formula  symmetry  case  method  remark  result
Mg3CdPdPtCu6  R3m  -  DFT (PBEsol)  -  electronic density of states near the Fermi level (within about 0.4 eV) 0.315 states/eV per atom; mixing energy relative to Mg4PdPtCu6 and Cd4PdPtCu6 in the R-3m structure -3.235 meV atom⁻¹
V4Rh4Co (001) surface  I4/mmm  7.3 Å film  hybrid DFT (HSE06)  doubtful: it includes the strain energy of another functional's geometry  γ_surf 2.9 J m⁻²
In7AlPAs7  Pmm2  neutral V_In center (site 5 of 7), 32-atom cell, from the pure elements  vdW-DF-cx  doubtful: it includes the strain energy of another functional's geometry  E_f 3.5 eV
PbCd3Se3Te  Pmm2  neutral V_Se center (next to 3 Cd and 1 Pb), 32-atom cell  DD-r²SCANH  -  calculated max. energy gap near EF 1.847 eV; calculated electronic gap between occupied and empty levels 1.847 eV
Bi2SSeI2  Pm  two-dimensional crystal, 3 layers  r²SCAN+D3(BJ)  -  cleavage energy 0.2 J m⁻²
CaZnSn  -  slab cut parallel to the (001) plane, about 8 Å thick (on the ordered crystal's own axes), with La for the outermost Ca  WC  -  electronic density of states near the Fermi level (within about 0.2 eV) 0.303 states/eV per atom
Ac2MnO2Se2  P-1  -  hybrid DFT (HSE06)  -  calculated max. energy gap near EF 2.989 eV; calculated electronic gap between occupied and empty levels 2.989 eV; maximum spin magnetic moment on a single atom 4.240 Bohr magnetons
Li3AcP2  P-3m1  -  HISS  -  volume per atom 19 Å³ per atom
Zr3Pd4Ge2Si2  C2/m  neutral V_Zr center (6-fold site), 33-atom cell  mBEEF  -  electronic density of states near the Fermi level (within about 0.4 eV) 0.347 states/eV per atom
CaB2S4  Cc  neutral V_S center (site 4 of 4), 42-atom cell  hybrid DFT (HSE06)  -  calculated max. energy gap near EF 3.137 eV; calculated electronic gap between occupied and empty levels 3.137 eV
K2HgGeSe4 (100) surface  I-42m  15.9 Å film  hybrid DFT (HSE06)  -  VBM depth below vacuum 6.1 eV
GeSi2  Fmmm  In_Ge center (next to 2 Ge and 2 Si), 1 in 12  vdW-DF2  doubtful: it includes the strain energy of another functional's geometry  ΔE_sub 0.9 eV
IrNiSe4  C2/m  sheet, 1 layer  r²SCAN-L  -  workfunction 5.3 eV
CuNi2AlTe4  I-4  -  DFT (r2SCAN)  -  mass per unit volume 5.965 g/cm3; mean nearest-neighbor separation 2.500 Å; unit-cell parameter a 5.842 Å; unit cell dimension c 11.72 Å; average nearest-neighbor distance around Cu (CN = 4) 2.555 Å; average nearest-neighbor distance around Ni (CN = 4) 2.468 Å
MgNbCo2  -  slab cut parallel to the (110) plane, about 11 Å thick, with In for the outermost Mg  DFT-LDA  -  magnetic moment 0.0 μB/atom
SrSiAs2 (110) surface  I-42d  10.1 Å film  hybrid DFT (HSE06)  -  calculated Eg (direct) 2.087 eV